Calculated properties

With DD-r2SCAN, we obtain for a gallium-on-tin substitution in rutile tin dioxide (spin magnetic moments of 1 and 0 μB in charge states 0 and -1, respectively) a (0/-) CTL above the VBM of 1.36 eV and a (0/-) CTL below the CBM of 2.63 eV.
With PBE0-D3(BJ) on r2SCAN+rVV10 geometries, we obtain for the reaction Si-O + H2S → Si-SH + H-O of one molecule with one Si-O bond in amorphous SiOCN with 11% H (modelled as Si40O40N18C10H14) (lowest found in a search over such bonds) (remark: the same calculation in r2SCAN+rVV10 missed its lab check on reaction energies; the glass is a bond-switching model) a ΔEr with respect to the isolated gas molecule and the empty glass host (exothermic if < 0) of -0.45 eV.
Calculations on a single Co atom adsorbed on Cu(100) with 1/4 of the top-layer Cu atoms replaced by Co with DFT (PBEsol) (remark: a lower site may have been missed; the added element's arrangement is assumed) yield a distance to the closest Cu atom at the transition state for the easiest surface hop of 2.23 Å, a height h at the TS of the most favorable hop, above the top atom of the clean surface of 1.68 Å, an atoms-in-molecules (AIM) charge at the saddle point of the minimum-barrier hop of 0.15 e and an abs(μ_spin) on the adatom (Hirshfeld, easiest-hop saddle) of 2.08 μ_B.
With PBE0-D3(BJ) on r2SCAN+rVV10 geometries, we obtain for the reaction Ge-O + HCl → Ge-Cl + H-O of one molecule with one Ge-O bond in amorphous phase of GeO2 (for one 1.75 Å Ge–O bond chosen for its low-energy transition state, attacked Ge coordinated by 4 O, leaving O by 2 Ge, Ge–O–Ge angle 128°) (remark: not checked against measurements; a learned potential made the glass) an insertion energy of the intact molecule from the gas phase to a site beside the bond in the empty glass of -0.44 eV.
With HSE06 hybrid DFT, we obtain for the complex formed by a niobium-on-zirconium substitution and an yttrium-on-zirconium substitution in monoclinic zirconia (minimum-energy configuration at every charge state) (remark: the supercell may bias an open shell's anisotropy; its two charges lie on unlike sites or axes; not checked against measurements) a defect level E(0/-1) − Ev, hydrostatic strain with ΔV/V₀ = -1.5% of 4.098 eV, a defect level E(0/-1) − Ev, hydrostatic strain with ΔV/V₀ = +1.5% of 4.033 eV, a (0/-1) charge transition level above the VBM at -2% biaxial strain in the (001) plane of 4.258 eV, a (0/-1) charge transition level above the VBM at +2% biaxial strain in the (001) plane of 3.917 eV, a (0/-1) charge transition level above the VBM at -1% strain under uniaxial stress along [100] of 4.106 eV and a (0/-1) charge transition level above the VBM at +1% strain under uniaxial stress along [100] of 4.005 eV.
With r2SCAN molecular dynamics, we obtain for the recoil ejection of O from the surface of fluorinated m-HfO2(-111) slab with F coverage of 18.3 nm⁻² (O sitting 1.84 Å below the top atom, 3-fold coordinated to substrate Hf, kicked straight out along the normal, lateral cell area 1.31 nm², 0 K) (remark: not checked against measurements; from the kinematics of one elastic head-on hit from behind, so not a sputtering threshold) a kinematic minimum of the He ion energy for producing the threshold recoil of 17.3 eV, a kinematic minimum of the Ne ion energy for producing the threshold recoil of 11.2 eV, a kinematic minimum of the Ar ion energy for producing the threshold recoil of 13.6 eV, a kinematic minimum of the Kr ion energy for producing the threshold recoil of 20.6 eV, a kinematic minimum of the Xe ion energy for producing the threshold recoil of 28.6 eV and an electron energy at which the maximum energy transfer T_max equals the threshold recoil energy of 75.3 keV.
With rev-vdW-DF2, we obtain for solid Zr(C7H15N2O)4 (C7H15N2O has SMILES CCN(C)C([O-])=NC(C)C) (molecular solid, P21/c, 4 f.u. per primitive cell, assumed isostructural with the hafnium analogue) an average Zr–O bond length of 2.219 Å, an average Zr–N bond length of 2.302 Å, a smallest intermolecular N–H separation of 2.52 Å, an intermolecular d_min(H···H) of 2.11 Å and a smallest intermolecular O–H separation of 2.48 Å.
With r2SCAN meta-GGA, we obtain for Zn2SnO4 (P4122) doped with 1.5×10^21 cm^-3 Sb on Sn sites (12.5% substitution) (neutral dopants on a regular lattice, r2SCAN cell of the dopant-free crystal, SOC off) (remark: the same calculation in HSE06 missed its lab check) a theoretical energy gap change due to doping, between the band edges of host character of -0.101 eV.
With r2SCAN+rVV10, we obtain for the band of the up-and-down vibration of H bonded to three Mo (mixed with the in-plane vibration of H bonded to three Mo; one mode per cell) at the reacting site before the step SiH3* → SiH2* + H* (earlier: SiH4 dissociates at its bond to H) on pristine Mo(110) (1.1 nm² supercell) (remark: not checked against measurements) a per-cell infrared absorption intensity for light polarized normal to the surface of 0.2 km/mol.
With r2SCAN meta-GGA, we obtain for an O atom (bonded to 4 In and 1 Zn; 3.40 Å from the defect) at an O vacancy (charge 0; the missing O was bonded to 2 In, 1 Ga and 1 Zn; nearest metals Zn at 1.5 Å, Ga at 1.7 Å, In at 2.2 Å, In at 2.7 Å and In at 3.2 Å) in amorphous In-Ga-Zn-O (In:Ga:Zn = 3:2:1) (remark: not checked against measurements; a learned potential made the glass; with the core hole its sign may differ) an O 1s XPS binding energy shift (initial-state approximation) referenced to the mean of all O sites in the defect-free film of 0.18 eV and a ΔEB(O 1s, initial state) with respect to the same site in the defect-free cell of -0.01 eV.
With ωB97M-V/SMD//B3LYP-D4 with no outer waters, we obtain for [Ba(C5H7O2)(H2O)7]⁺ dissolved in water (distorted capped square antiprismatic, singlet, ligand bound by 2 carbonyl O; ligand, in any protonation state: acetylacetonate) an IAO charge on Ba of 1.82 e, an intrinsic atomic orbital charge on the acetylacetonate ligand of -0.88 e, a mean q_IAO per H₂O ligand of 0.01 e and a highest IAO charge on any H atom of 0.424 e.
With DFT-LDA, we obtain for Ba-doped m-Hf0.5Zr0.5O2 (P21/c), 6.25 cat% Ba, with 3.12% compensating O vacancies (in-plane cell vectors of the polar phase's (111) plane scaled by +2% biaxial strain, own orientation of lowest energy, one special quasi-random Hf15Zr15Ba2O62 cell) (remark: not checked against measurements; the polar phase is strongly distorted) a total energy difference with respect to the Pca2_1 ferroelectric film of -0.9 meV per formula unit.